Simulation summary

At the r2SCAN level, an excess Ni atom in non-crystalline HfAl<sub>2</sub>O<sub>5</sub> (q = 0 e, averaged over the simulation cells) (remark: a learned potential made the glass) shows a Bader charge of Ni (at the transition state of migration) of 0.07 e, a net spin moment (at the transition state of migration) of 0.0 μB, a distance from Ni to its nearest atom (at the transition state of migration) of 1.90 Å and a strain energy of the glass (at the transition state of migration) of 0.81 eV.